DFT results

crystal, symmetry, case, theory, remark, result
diamond cubic Si, Fd3̄m, "platinum interstitial, charge +1, spin 1/2, about C2h symmetry, nucleus: Si with 4 Si at 2.32 to 2.37 Å, 3.91 Å from the atom with the most spin, mean of 4 alike", HSE, probably depends on the cell's size, net spin on the atom (in its Voronoi cell) 0.018 electrons; net p spin on the atom (in its PAW sphere) 0.008 electrons; net d spin on the atom (in its PAW sphere) 0.001 electrons
4H-SiC, -, "magnesium-on-silicon substitution, 4H polytype, charge -1, spin 1/2, on the quasi-cubic site of Si, about Cs symmetry, nucleus: Si with 4 C at 1.85 to 1.89 Å, 1.85 Å from the atom with the most spin, mean of 2 alike", HSE, -, net spin on the atom (in its Voronoi cell) 0.002 electrons; net s spin on the atom (in its PAW sphere) -0.003 electrons; net p spin on the atom (in its PAW sphere) -0.006 electrons; net d spin on the atom (in its PAW sphere) 0.009 electrons
monoclinic HfO₂, P2₁/c, "oxygen divacancy, charge -1, spin 1/2, on the O site with 4 Hf at a mean 2.20 Å and the O site with 4 Hf at a mean 2.20 Å, about Ci symmetry, nucleus: Hf with 6 O at 2.04 to 2.26 Å, 3.32 Å from the atom with the most spin, mean of 2 alike", r2SCAN on HSE06 geometries, -, net spin on the atom (in its Voronoi cell) 0.064 electrons
β-Si₃N₄, P6₃/m, "manganese-on-silicon substitution, charge 0, spin 3/2, about Cs symmetry, nucleus: Si with 4 N at 1.72 to 1.73 Å, 3.03 Å from the atom with the most spin", HSE, -, net spin on the atom (in its Voronoi cell) 0.007 electrons; net s spin on the atom (in its PAW sphere) 0.001 electrons; net p spin on the atom (in its PAW sphere) 0.002 electrons; net d spin on the atom (in its PAW sphere) 0.002 electrons